one-shot HSE06 on r2SCAN+rVV10 orbitals and geometries gives a free-standing (001) film of 6 cation layers cut from polar orthorhombic (Pca21) Hf0.5Zr0.5O2 (polar axis c, Hf and Zr in alternate planes, 1×2 cell, with 2 × (OH⁻ added on the positive face and H⁺ added on the negative face), doped with 1 Mg for Hf and 1 O vacancy per 53 Å² cell, dopants in the outermost cation layer at the polarization's negative face) (remark: not checked against measurements; includes a lasting rearrangement of the host) a Mg doping energy relative to NaCl-structure MgO as reactant and monoclinic HfO2 as product of -0.284 eV per Mg.